According to HSE06, C8H3BrS3 (space group P2_1/c) has a calculated band-gap energy of 3.7 eV. At the HSE06 level, Ga2Ge2O7 (space group C2/m) shows a calculated band-gap energy of 4.5 eV. At the HSE06 level, Cs3Y2PuSe6 (space group C2/m) shows a calculated band-gap energy of 2.2 eV. According to HSE06, C2H8NO2P (space group P2_1/c) has a calculated band-gap energy of 6.7 eV. At the HSE06 level, CsTl3(SeO3)2 (space group P-3) shows a calculated band-gap energy of 3.9 eV. According to r2SCAN, TaW2Mo8 (space group C2/m) has a calculated band-gap energy of 0.0 eV. According to HSE06, C7H3KN2O6 (space group C2/c) has a calculated band-gap energy of 3.3 eV. At the HSE06 level, BaScBi (space group I4/mmm) shows a calculated band-gap energy of 0.0 eV.